Calculated properties

Task: estimate the r2SCAN result for cobalt at the symmetric [1-10] tilt boundary Σ3 (112) of fcc iridium (replacing Ir, 5.52 solute atoms per nm²).
Answer: minimum Co–Ir separation 2.61 Å, shortest Co–Co interatomic distance 2.72 Å, Bader charge on the cobalt solute 0.54 e, change in grain boundary normal expansion with respect to the clean boundary -0.11 Å and m_Co, magnetic moment of the Co solute 1.93 μB